PbGeO₄ (P2/c), (010)-oriented surface by r²SCAN -> surface energy 0.92 J/m2
Zn2ScNbN4 (Pm), (101) surface by r²SCAN -> surface energy 1.21 J/m2
Cu₂ReCl₆ (P3̄), (101̄2)-oriented surface by r2SCAN+rVV10 -> surface energy 0.21 J/m2
RbPO3 (R3m), (11-20) surface by r²SCAN (remark: perhaps lowered by a distortion) -> surface energy 0.18 J/m2
InF₃ (R3̄c), (011̄5)-oriented surface by r²SCAN -> surface energy 0.64 J/m2
K₂Sn₂Se₃ (Pmmn), (111)-oriented surface by r2SCAN+rVV10 (remark: perhaps lowered by a distortion) -> surface energy 0.23 J/m2
Tl2Re3Cl18 (P1), (01-1) surface by r2SCAN+rVV10 (remark: may be polar) -> surface energy 0.14 J/m2
ordered Hf₀.₅Ti₀.₅Mn₂ (R3m), (112̄3)-oriented surface by r²SCAN -> surface energy 2.08 J/m2
Co₂BeGe (P6̄m2), (112̄3)-oriented surface by r²SCAN -> surface energy 1.03 J/m2
B4 ZnO, (112̄0)-oriented surface by r²SCAN -> surface energy 1.17 J/m2
Cr2GeN (Cmcm), (111) surface by r²SCAN -> surface energy 1.16 J/m2
LiMn2In (F-43m), (331) surface by r²SCAN -> surface energy 1.22 J/m2